Calculated properties

Q: What does r2SCAN+rVV10 give for triclinic Mn2GeTaSe6 in P-1, #2?
A: The density is 6.12 g/cm³, the energy above competing phases is 34 meV/atom, the cohesive energy is 4.26 eV/atom and the states at Fermi level is 0.09 per eV per atom.